When HgZn(AsO4)(OH) (Pnma) is calculated with r²SCAN, the energy above hull is 0.0 meV/atom, the cohesive energy is 3.59 eV/atom, the density is 6.68 g/cm³ and the formation energy with spin-orbit coupling is -1.215 eV/atom. We ran r²SCAN on Au3Al (Pmmn) and found that its interband ε2 (0.5 eV) is 25, its interband ε2 (0.75 eV) is 35, its interband ε2 (1 eV) is 36, its interband ε2 (1.25 eV) is 26, its interband ε2 (1.5 eV) is 14 and its interband ε2 (2 eV) is 6.4.